According to HSE06, monoclinic BaSn2F6 in C2/c, no. 15 has a calculated E_gap of 4.91 eV.